Simulation summary

crystal & space group & method & density of states within about 0.4 eV of the Fermi level [states/eV per atom] \\
\hline
HfZrN2 & P-6m2 & LDA & 0.268 \\